1. CaRhCl6 (R-3m): DFT (r2SCAN) heat of formation -1.35 eV per atom
2. Bi2VSbO8 (I-4), at 5 GPa: hybrid DFT (HSE06) volume 12.7 Å³ per atom
3. LiSc2NbO6 (R3), +4.5% biaxial strain in the (0001) plane: hybrid DFT (HSE06) a-axis length 5.509 Å, unit-cell edge length c 14.06 Å, crystallographic density D_x 3.852 g/cc, average distance from each atom to its closest neighbor 2.027 Å, shortest O–neighbor distance in the first coordination shell 1.921 Å, d_max from O to its first coordination shell 2.269 Å
4. CdPbPAs (R3m): hybrid DFT (HSE06) density of states within about 0.2 eV of the Fermi energy 0.050 states/eV per atom
5. Ca2STe (R3m): DFT (r2SCAN) theoretical bandgap 2.81 eV
6. ScAl3GeO8 (Cm): DFT (r2SCAN) crystallographic density D_x 3.907 g/cc, average distance from each atom to its closest neighbor 1.810 Å, a-axis length 12.11 Å, b 2.979 Å, unit-cell edge length c 9.327 Å, β (conventional cell) 124.4 °
7. Pb2CdSn3Se6 (C2/m): DFT (PBEsol) theoretical bandgap 0.16 eV
8. beta-CsSiH3: DFT (LDA) lowest optical phonon frequency at Γ (imaginary shown as negative) 33.18 cm^-1
9. Sc2SnSe (R-3m): DFT (LDA) (remark: without LO-TO splitting) ω_max(Γ) 294 cm^-1
10. RbCsAu4P2 (I-4m2): PET-OMat-S (machine-learned potential) heat of formation -0.47 eV per atom
11. Cu3Ga2Al (P4/mmm): DFT (r2SCAN) heat of formation -0.04 eV per atom
12. YGaCO (R-3m), on the lattice of ScGaCO: DD-RSH-CAM theoretical E_g (direct) 2.560 eV